atomic Ir adsorbed on Al/Ir-terminated IrAl(110) precovered with 5.9 AlCl per nm², slab cell with a surface area of 1.02 nm²
functional: rev-vdW-DF2
remark: an adsorbed state may be short-lived
shortest bond from adsorbate Ir to surface Al: 2.49 Å
shortest bond from adsorbate Ir to surface Ir: 2.88 Å